{"compound": "SnRhIrMn", "space_group": "#47", "method": "DFT-PBEsol", "remark": "not the ground state", "N(E) within ~0.2 eV of EF [states/eV per atom]": 0.651, "mean Fermi velocity ⟨vF⟩ [10⁵ m/s]": 3.121, "spin polarization near the Fermi level [%]": 30.71, "Voigt–Reuss–Hill shear modulus [GPa]": 79.98, "polycrystalline Young's modulus (Hill) [GPa]": 212.5, "max. atomic spin moment ms [μ_B]": 3.703}
{"compound": "Ti₄N", "space_group": "#221", "system": "using the Zr₄N cell parameters", "method": "DFT-PBEsol", "N(E) within ~0.2 eV of EF [states/eV per atom]": 1.389, "max. atomic spin moment ms [μ_B]": 0.000}
{"compound": "SnCa₂F₈", "space_group": "#12", "system": "[010]–[001] shear strain: +1.5%", "method": "DFT-PBEsol", "energy difference ΔE with respect to the unstrained lattice [meV atom⁻¹]": 0.149, "shear stress σs [GPa]": 0.230}
{"compound": "ordered In₀.₅Ga₀.₅S₀.₅Se₀.₅", "space_group": "#160", "method": "r2SCAN+D3(BJ)", "formation energy from the elements [eV/atom]": -0.67}
{"compound": "Ag₄LaCa", "space_group": "#44", "method": "hybrid DFT (HSE06)", "formation energy from the elements [eV/atom]": -0.28}
{"compound": "ZnAgAsO₄", "space_group": "#82", "method": "DFT (r2SCAN)", "mean atomic volume [Å^3/atom]": 14.6}
{"compound": "Sn₃Fe₂Mn", "space_group": "#65", "method": "hybrid DFT (HSE06)", "mean atomic volume [Å^3/atom]": 20.0}
{"compound": "Sc₂CdS₄", "space_group": "#111", "system": "using the CdAl₂S₄ cell parameters", "method": "hybrid DFT (HSE06)", "calculated band gap [eV]": 2.97, "expt.": "unstrained Sc2CdS4 (spinel, Fd-3m): band gap 2.3 eV"}
{"compound": "Al₂In", "space_group": "#166", "method": "DFT (r2SCAN)", "ρλ product along [001] [10⁻¹⁶ Ω m²]": 7.995}
{"compound": "ZnNi₂Sc₃", "space_group": "#123", "method": "DFT (r2SCAN)", "elastic stiffness constant C44 [GPa]": 49.17, "ν_VRH": 0.298, "aggregate compressional wave velocity VP [km/s]": 5.611, "polycrystalline transverse sound velocity [km/s]": 3.011, "Debye temperature (elastic) [K]": 393.3}
{"compound": "tetragonal MoO₂", "method": "DFT (r2SCAN)", "remark": "doubtful", "max. atomic spin moment ms [μ_B]": 1.365}
{"compound": "Nowotny–Juza CdLiAs", "method": "DFT-PBEsol", "mean atomic volume [Å^3/atom]": 20.2}
{"compound": "InSb₃SSe₅", "space_group": "#8", "method": "rVV10", "mean atomic volume [Å^3/atom]": 27.4}
{"compound": "In4SnO8", "space_group": "C2/m", "system": "-0.8% uniaxial strain along [001]", "method": "DFT (r2SCAN)", "mean atomic volume [Å^3/atom]": 14.4}
{"compound": "TiNiCuAl", "space_group": "F-43m", "system": "at 12 GPa", "method": "DFT (r2SCAN)", "lattice parameter a [angstrom]": 5.785, "density [g/cc]": 6.761, "mean distance to the closest neighbouring atom [angstrom]": 2.505, "minimum first-shell coordination distance d_min of Ti [angstrom]": 2.505, "maximum first-shell Ti–neighbour separation r_max [angstrom]": 2.505, "ΔV/V0 [%]": -6.136}
{"compound": "WHfSi", "space_group": "#62", "method": "rVV10", "remark": "doubtful: it includes the strain energy of another functional's geometry", "formation energy from the elements [eV/atom]": -0.53}
{"compound": "WTaSe₃Te", "space_group": "#156", "system": "[0001]–[11̄00] shear strain: +4.5%", "method": "HISS", "calculated band gap [eV]": 0.00}
{"compound": "Cd4MgSTe4", "space_group": "R3m", "method": "PET-MAD-S 1.6+D3(BJ) (machine-learned potential)", "lowest optical phonon frequency at Γ (imaginary shown as negative) [cm⁻¹]": 17.97}
{"compound": "CdLiRbS₂", "space_group": "#119", "method": "TASK", "effective mass of electrons [m₀]": 0.36}
{"compound": "PbAlFe₂Mn₄", "space_group": "#139", "method": "hybrid DFT (HSE06)", "calculated band gap [eV]": 0.00}
{"compound": "Zn4SSeTe2", "space_group": "P-42m", "method": "SCAN0", "calculated smallest valence-to-conduction band gap at the same k-point [eV]": 2.743}
{"compound": "Ir₂SbAsSe₂", "space_group": "#4", "method": "DFT (r2SCAN)", "calculated band gap [eV]": 1.25}
{"compound": "SnAu₄Cu", "space_group": "#12", "method": "DFT (r2SCAN)", "mean atomic volume [Å^3/atom]": 17.7}
{"compound": "PtTa₃N", "space_group": "#221", "method": "SevenNet-0 (machine-learned potential)", "mean atomic volume [Å^3/atom]": 15.1}